Calculated properties

crystal, system, functional, remark, result
monoclinic hafnium oxide, "Sn dopant on a Hf site paired with a Lu dopant on a Hf site (SnHf–LuHf), charge 0, spin 1/2, about C1 symmetry, nucleus: Hf with 7 O at 2.00 to 2.32 Å, 2.15 Å from the atom with the most spin", DFT-HSE06, the isotropic part lacks core polarization, ¹⁷⁷Hf principal hyperfine coupling constant (smallest in magnitude) -22.9 MHz; principal component of A(¹⁷⁷Hf) with the second-largest magnitude -25.4 MHz; hafnium-177 hyperfine interaction tensor eigenvalue farthest from zero -27.0 MHz
clean Ru(0001) surface, "band of the bend of SiH bonded to three Ru (mixed with the wag of H bonded to Ru and Si; antisymmetric stretch of H bonded to Ru and Si; the 3rd highest in wavenumber of 3 such; one mode per cell) at the reacting site before the step Cl* + SiH3* → SiH3Cl (earlier: SiH3Cl dissociates at its bond to Cl), 1.0 nm² cell", DFT-PBEsol, not checked against measurements, absolute IR intensity A per cell (E-field perpendicular to the surface) 1.0 km/mol
solid Ga(C8H13O3)3 (C8H13O3 has SMILES CC([O-])=CC(=O)OC(C)(C)C), "molecular crystal, space group P21/c, 4 formula units per primitive cell, hypothetical packing copied from the Al analogue", r²SCAN-D4//rev-vdW-DF2, the same calculation in rev-vdW-DF2 missed its lab check on differences between like compounds, "static-lattice sublimation energy 144.6 kJ/mol; ΔH_subl at 298 K (est., static energy less 2RT) 139.7 kJ/mol; D4 vdW part of the vibrationless sublimation energy 105.1 kJ/mol"
α-cristobalite SiO2(101) with a single-silanol density of 4.9 nm⁻², "reaction O-GaMe2* + AcOH → O-GaMe(OAc)* + CH4 (co-reactant's ligand exchange; following O-H* + GaMe3 → O-GaMe2* + CH4; the grafted Ga is bonded to one O and one OH of the surface), 1.63 nm² cell", HSE06-D3(BJ)//r²SCAN+rVV10, -, "lowest unoccupied orbital energy of the slab on the vacuum scale after the step, once any gaseous product has left -1.04 eV"
elementary step cyclo[C(CHO)CHCHCHCH]* + O* -> cyclo[C(CO)CHCHCHCH]* + OH* on the Ir(100) surface, -, r²SCAN+rVV10//rev-vdW-DF2, the same calculation in rev-vdW-DF2 missed its lab check, activation barrier from reactants adsorbed at infinite separation 0.75 eV
Al substituting for Se in free-standing monolayer InSe, -, DFT-HSE06, the same atoms are lower as another defect; such values missed their lab check, (+1/0) level relative to the valence band maximum 0.77 eV; donor ionization energy (+1/0) 1.50 eV; CTL (+1/0) w.r.t. vacuum -5.67 eV
"dissociation of adsorbed RuCl4 into adsorbed RuCl3 and Cl on the H-covered, Al-terminated RuAl(100) surface (16.7 H nm⁻²)", 1.07 nm² cell, optB88-vdW//rev-vdW-DF2, "the same calculation in rev-vdW-DF2 missed its lab check on clean surfaces' barriers; the layer rearranges into a higher form than its reference, and a lower one may exist; any barrier to entering the layer is left out", E_TS relative to the gas-phase reactant -6.36 eV
hydroxylated α-Al2O3(0001) surface with 15.3 bridging OH groups per nm², "C atom (in a molecule with no bond to the surface; bonded to O and Ru; one of 3 alike) of intact adsorbed tricarbonyl(1,3-cyclohexadiene)ruthenium, coverage 0.73 per nm²", r²SCAN+rVV10, -, d_C-O 1.15 Å; d_C-Ru 1.91 Å; Δz above the uppermost heavy atom of the adsorbate-free surface 3.1 Å